{"compound": "Ni2ZnSi", "space_group": "P4/mmm, No. 123", "method": "r2SCAN", "bandwidth of hyperbolic dispersion [eV]": 0.00, "average interband dielectric loss factor ε″ over the 800–2500 nm band": 25}
{"compound": "Ni2RuIrAl4", "space_group": "R-3m, No. 166", "method": "r2SCAN", "bandwidth of hyperbolic dispersion [eV]": 0.00, "average interband dielectric loss factor ε″ over the 800–2500 nm band": 24}
{"compound": "Pt4Sn5", "space_group": "P63/mmc, No. 194", "method": "r2SCAN", "bandwidth of hyperbolic dispersion [eV]": 0.00, "average interband dielectric loss factor ε″ over the 800–2500 nm band": 32}
{"compound": "ordered Sr0.5Ca2.5Cd2", "space_group": "P4/mmm, No. 123", "method": "r2SCAN", "bandwidth of hyperbolic dispersion [eV]": 0.00, "average interband dielectric loss factor ε″ over the 800–2500 nm band": 15}
{"compound": "FeRuRh2", "space_group": "P4/mmm, No. 123", "method": "r2SCAN", "bandwidth of hyperbolic dispersion [eV]": 0.00, "average interband dielectric loss factor ε″ over the 800–2500 nm band": 97}
{"compound": "Pt2CuGe", "space_group": "Cmcm, No. 63", "method": "r2SCAN", "bandwidth of hyperbolic dispersion [eV]": 0.00, "average interband dielectric loss factor ε″ over the 800–2500 nm band": 30}
{"compound": "LiB", "space_group": "P63/mmc, No. 194", "method": "r2SCAN", "bandwidth of hyperbolic dispersion [eV]": 3.63, "average interband dielectric loss factor ε″ over the 800–2500 nm band": 21}
{"compound": "Cu2InSn", "space_group": "Amm2, No. 38", "method": "r2SCAN", "bandwidth of hyperbolic dispersion [eV]": 0.00, "average interband dielectric loss factor ε″ over the 800–2500 nm band": 49}
{"compound": "Sc2ZrGa", "space_group": "P4/mmm, No. 123", "method": "r2SCAN", "bandwidth of hyperbolic dispersion [eV]": 0.00, "average interband dielectric loss factor ε″ over the 800–2500 nm band": 33}
{"compound": "Y3AuZn8", "space_group": "R3m, No. 160", "method": "r2SCAN", "bandwidth of hyperbolic dispersion [eV]": 0.00, "average interband dielectric loss factor ε″ over the 800–2500 nm band": 57}
{"compound": "Ba2Pd4InGe", "space_group": "P-3m1, No. 164", "method": "r2SCAN", "bandwidth of hyperbolic dispersion [eV]": 0.47, "average interband dielectric loss factor ε″ over the 800–2500 nm band": 14}
{"compound": "YCuIn", "space_group": "Pmma, No. 51", "method": "r2SCAN", "bandwidth of hyperbolic dispersion [eV]": 0.00, "average interband dielectric loss factor ε″ over the 800–2500 nm band": 40}